According to r2SCAN on r2SCAN+rVV10 geometries, a surface Rh atom (bonded to 9 Rh, and to Br of the adsorbate; level with the adsorbate-free surface's top heavy atom; one of 6 alike) beside reacted Br2 (split into 2 × Br (on Rh)) on bare (111)-oriented rhodium surface (adsorbed at an areal density of 1.01/nm²) (remark: other products may be lower) has a Bader charge of Rh (ground state) of 0.03 e, a Bader charge of Rh (with the core hole, counting its charge) of -0.09 e and a range of the initial-state Rh 3d5/2 shifts over the like atoms (highest less lowest) of 0.12 eV.